Simulation summary

Within r2SCAN, interstitial niobium diffusion in TiTaN$_{2}$ (I4$_{1}$/amd) (ordered alloy) is found to have a Bader charge of Nb (at the transition state) of 1.17 e, a magnetic moment of Nb (at the transition state) of 0 μB, a relaxation volume (at the transition state) of 26.1 Å³, a shortest Nb-N distance (at the transition state) of 2.04 Å and a shortest Nb-Ti distance (at the transition state) of 2.25 Å.